crystal & symmetry & case & functional & result \\
\hline
cubic Be31ZnO32 & P-43m & - & HSE06 & calculated electronic band gap 8.50 eV \\
TiSnO3 & I4/m & - & HSE06 & assured HSE06 hole DOS effective mass 0.89 m_e \\
tetragonal Mn2Ge & P4/nmm & - & r2SCAN & maximum atomic magnetic moment μ_max 3.78 Bohr magnetons; spontaneous magnetization 0.00 T; spin polarization ratio at the Fermi energy (absolute value) 0.00 %; min(E_non-FM) − EFM -29 meV per magnetic atom \\
K2MgTe2 & Ibam & - & r2SCAN+rVV10 & E_form -1.23 eV/atom \\
tetragonal Pt4PdS5 & P4_2/mmc & (103) face & r2SCAN & surface energy 1.06 J/m² \\
hexagonal Mo3TiN4 & P-6m2 & - & HSE06 & calculated density 8.37 g/cc; formation energy with respect to competing phases 43 meV/atom \\
Pt2B & Pnnm & - & r2SCAN & G-modulus 63 GPa; Young's modulus (Y) 175 GPa \\
tetragonal WHfTe & P4/nmm & - & r2SCAN & net spin moment 0.00 μ_B/atom \\
NaPrSnSe3 & P3m1 & (01-11) surface & r2SCAN+rVV10 & surface energy 0.53 J/m² \\
orthorhombic In4MgON4 & Cmc2_1 & (310) face & r2SCAN+rVV10 & surface energy 1.58 J/m² \\
orthorhombic NiK2Te2 & Immm & - & r2SCAN+rVV10 with independent particles and HSE06's gap, at 589 nm & birefringence at 589 nm (if below the direct band gap) 1.116; refractive index n at 589 nm (below the direct band gap) 2.71 \\
monoclinic ordered Ga0.75Al1.25O3 & Pm & temperature: 300 & Boltzmann equation in PET-MAD, on a structure that the potential relaxed and DFT didn't & off-diagonal share of the lattice thermal conductivity at room temperature in an MLIP-based BTE calculation 2.51 %; MLIP-BTE ratio of four-phonon to total scattering for heat-conducting modes at room temperature 3.2 %; κ-weighted median phonon MFP (MLIP, BTE, 300 K) 53.2 nm; lattice thermal conductivity κa at room temperature (Boltzmann transport, ML potential) 13.30 W/mK; κph,b (300 K, MLIP + BTE) 28.56 W/mK; c-axis lattice thermal conductivity at room temperature from the Boltzmann transport equation with a machine-learned potential 16.53 W/mK \\
monoclinic AlBS3 & Cc & - & r2SCAN & G-modulus 23 GPa; Young's modulus (Y) 57 GPa \\
hexagonal GaBeB3O7 & P6_3mc & - & r2SCAN & net spin moment 0.00 μ_B/atom \\
monoclinic KAsTeS & Cc & - & at 0 K, r2SCAN+rVV10 & maximum rij^S 16.77 pm/V; largest product of refractive index cubed and clamped Pockels coefficient 480.0 pm/V; maximum clamped electro-optic figure of merit n³r/ε (ε along the field) 39.50 pm/V \\
Cu(CO)(PF6) & P213 & (110) surface & r2SCAN+U+rVV10 & surface energy 0.10 J/m² \\